DFT results

1. V_O with 2 added H near the a-Al2O3/a-In3GaZn2O8 interface, 2.6 Å into the amorphous In3GaZn2O8 from interface 1: DFT-r2SCAN (remark: one site in one model; a metastable level in HSE06; the glass itself may hold the carrier; the passivant doesn't stay bonded at the defect; the defect moves or rebonds away from this site; includes a wider rearrangement of the stack; an unsure charge correction; the same calculation in HSE06 missed its lab check) trap energy ET − EV for the +4/+3 transition, with respect to the a-In3GaZn2O8 valence band 0.96 eV